[PBEsol] Ta2PtSn3 (Pmma, #51): ΔEf = -0.2 eV per atom
[r2SCAN+DMFT at 600 K with a fixed double counting] Ni3Mo8N12 (C2/m, #12): minimum of the magnetic-ion character at the VBM and at the CBM (DMFT, 0 if gapless or if the gap is set by a wide band) = 0.00 %
[r2SCAN+rVV10] ZnGe3Sb2 (Pmma, #51): density = 5.56 g cm⁻³, ΔE vs. competing phases = 42 meV/atom, cohesive energy Ec = 3.23 eV per atom, N(EF) = 0.08 per eV per atom
[r2SCAN] Cu2Se (P4_32_12, #96): density = 6.98 g cm⁻³, ΔE vs. competing phases = 64 meV/atom, cohesive energy Ec = 3.53 eV per atom [observed: Cu2Se (phase not stated): density = 6.8 g/cm³, cohesive energy = 3.34 eV per atom (heats of formation)]
[r2SCAN] SrV3NSe4 (P-1): ΔEf = -1.3 eV per atom
[r2SCAN] ZnSiO3 (I-4m2, #119): density = 3.18 g cm⁻³, ΔE vs. competing phases = 122 meV/atom, cohesive energy Ec = 5.30 eV per atom [observed: ZnSiO3 (ilmenite, R-3): density = 5.253 g/cm³ (X-ray density, powder X-ray diffraction)]
[r2SCAN+rVV10] NbVS6 (Pm, #6): bulk modulus B = 45 GPa
[r2SCAN+rVV10] Mg2O(CN2) (C2/m, #12): ΔEf = -1.5 eV per atom